First-principles data

At the r2SCAN level, vacancy-compensated Al-doped HfO2 in the antipolar Pbca structure, 6.25% Al on cation sites, 1.56% V_O on O sites (epitaxial constraint: polar phase (001), biaxial strain 0%, orientation of lowest energy for this phase, 1 SQS, Hf30Al2O63) (remark: not checked against measurements) shows a shortest pseudocubic lattice parameter of 4.988 Å, an intermediate-length cell edge in the pseudocubic setting of 5.010 Å and a largest of the three pseudocubic cell lengths of 5.244 Å.
According to r2SCAN+rVV10, t-Hf0.5Zr0.5O2:Y (P42/nmc) with 6.25% Y on the cation sublattice and 1.56% charge-compensating V_O on the O sublattice (epitaxial constraint: polar phase (001), biaxial strain +3%, orientation of lowest energy for this phase, 1 SQS, Hf15Zr15Y2O63) (remark: not checked against measurements; the tetragonal cell is distorted, and is tetragonal only on average) has a shortest pseudocubic lattice parameter of 5.068 Å, an intermediate-length cell edge in the pseudocubic setting of 5.207 Å and a largest of the three pseudocubic cell lengths of 5.420 Å.